DFT results

- BeGa2Se4 (I-4): DFT-r2SCAN enthalpy of formation -0.8 eV per atom
- CaYIr4 (F-43m), temperature: 300: PET-OMAD, anharmonic (SCPH) (on a structure that the potential relaxed and DFT didn't) MLIP-based SCPH lowest static phonon frequency of the superlattice at 300 K 50 cm-1, lowest static phonon frequency among unit-cell-doubling modes at 300 K from SCPH using a machine-learning interatomic potential 61 cm-1, σ^A(300 K) from SCPH using an ML potential 0.23, vibrational free energy F_vib at T = 300 K (SCPH, ML potential) -40.5 meV atom⁻¹, SCPH stabilisation temperature with a machine-learned force field 0.0 K
- L12 YAl3 (Pm-3m): DFT-PBE mean atomic volume 19 Å³ per atom
- NaTlTe2 (R-3m): r2SCAN+rVV10 D_calc 6.48 g/cm³, E_coh 2.56 eV per atom, N(EF) 0.404 per eV per atom
- RbSnBr3 (R3c): DFT-HSE06 computed Eg 2.7 eV
- TlInSe2 (Pmmn): r2SCAN+rVV10 net magnetic moment μ 0.0 μ_B/atom
- Lu2PtO4 (Cmce): DFT-r2SCAN mean atomic volume 13 Å³ per atom
- NaAcSb2Se (P2_1/m): r2SCAN+rVV10 D_calc 6.74 g/cm³, ΔE vs. competing phases 17 meV atom⁻¹, E_coh 3.88 eV per atom, N(EF) 0.11 per eV per atom
- Li5TiB4 (R-3m): DFT-r2SCAN ρph(300 K) along the best-conducting direction (r2SCAN) 8.64 μΩ cm, r2SCAN electrical resistivity anisotropy ratio (max/min) 2.8, r2SCAN electron-phonon resistivity at 77 K in the Ziman approximation 1.05 μΩ cm, temperature coefficient of the phonon-limited resistivity at 300 K 0.42 % per K, τ_Drude (300 K, r2SCAN) 20.5 fs, intraband plasma energy at the r2SCAN level 4.65 eV
- Sc2MgFe (P4/mmm): DFT-r2SCAN enthalpy of formation 0.0 eV per atom
- CaIrInH6 (F-43m): DFT-r2SCAN enthalpy of formation -0.3 eV per atom
- antifluorite Na2O: the Bethe-Salpeter equation (on r2SCAN's bands) BSE-calculated electron–hole binding energy of the lowest-lying spin-singlet exciton 0.657 eV, energy offset ΔE of the lowest optically bright exciton from the lowest singlet state 0.000 meV, energy of the first non-dark singlet exciton relative to the lowest singlet 0.000 meV, total oscillator strength of the lowest bright exciton 3.95 per nm³, first bright exciton's oscillator strength in its most strongly absorbed polarisation 4.0 per nm³, energy of the lowest singlet exciton relative to the lowest triplet 99.8 meV
- ordered IrGe0.5Si0.5 (Pmn2_1): DFT-PBEsol D_calc 13.67 g/cm³, N(EF) 0.53 per eV per atom
- Sc2Se3 (R-3): DFT-HSE06 computed minimum direct band gap 2.08 eV [experiment: Sc2Se3 (Fddd): band gap 2.13 eV]
- Th3C2N (P-3m1): DFT-r2SCAN mean atomic volume 19 Å³ per atom
- LaCu4PO (P-3): r2SCAN+rVV10 net magnetic moment μ 0.0 μ_B/atom